At the DFT (PBEsol) level, CaLaNiCu (110) in Amm2, orthorhombic (7.1 Å thick layer) shows an electronic DOS in a window of about ±0.2 eV centered on the Fermi energy of 0.690 states/eV per atom. According to DFT (PBEsol), BaIn₃Bi₂ (110) in C2/m, monoclinic (15.9 Å thick layer) has an electronic DOS in a window of about ±0.2 eV centered on the Fermi energy of 0.387 states/eV per atom. At the HSE12s+SOC level, TiTaW₂ (110) in F4̄3m, cubic (4.5 Å thick layer) shows an electronic DOS in a window of about ±0.2 eV centered on the Fermi energy of 1.135 states/eV per atom. At the DFT (PBEsol) level, MgY₂Sc (110) in P4mm, tetragonal (12.4 Å thick layer) shows an electronic DOS in a window of about ±0.2 eV centered on the Fermi energy of 1.629 states/eV per atom. At the DFT-LDA level, LaZnAl (001) in C2/m, monoclinic (10.9 Å thick layer) shows an electronic DOS in a window of about ±0.2 eV centered on the Fermi energy of 0.661 states/eV per atom. At the DFT (PBEsol) level, Ti₃Te₄ (110) in C2/m, monoclinic (10.7 Å thick layer) shows an electronic DOS in a window of about ±0.2 eV centered on the Fermi energy of 0.931 states/eV per atom. According to r2SCAN meta-GGA, Ca₃Cu₄Si₂ (010) in C2/m, monoclinic (4.0 Å thick layer) has an electronic DOS in a window of about ±0.2 eV centered on the Fermi energy of 0.536 states/eV per atom. According to r2SCAN+rVV10, Ti₅Ru₄Rh in P4/mmm, tetragonal has an electronic DOS in a window of about ±0.2 eV centered on the Fermi energy of 0.387 states/eV per atom. According to DFT (PBEsol), CoNi₅ (001) in P2/m, monoclinic (18.0 Å thick layer) has an electronic DOS in a window of about ±0.2 eV centered on the Fermi energy of 1.413 states/eV per atom, a spin polarization around the Fermi energy of -77.22 % and a largest atomic spin magnetic moment of 1.742 Bohr magnetons. According to TASK, the (100) surface of Hf2Ni2Zn3 in C2/m (8.2 Å film) has an electronic DOS in a window of about ±0.2 eV centered on the Fermi energy of 0.617 states/eV per atom. According to DFT (PBEsol), a (100) film of cobalt digermanide (~7 Å thick, outermost Co replaced by Pt) has an electronic DOS in a window of about ±0.2 eV centered on the Fermi energy of 0.537 states/eV per atom. According to DFT-LDA, Hf₂ZnC (112̄0) in R3̄m, rhombohedral (6.5 Å thick layer) has an electronic DOS in a window of about ±0.2 eV centered on the Fermi energy of 0.768 states/eV per atom.